First-principles data

ordered TaW0.5Mo0.5As2 (Amm2), fixed Ta2WMoP4 cell by DFT (PBEsol) => electrical resistivity at 300 K 13.6 μΩ·cm
RaCd2Sb2 (P-3m1), at 4 GPa by DFT-LDA => DOS near EF (about ±0.2 eV) 0.037 states/eV per atom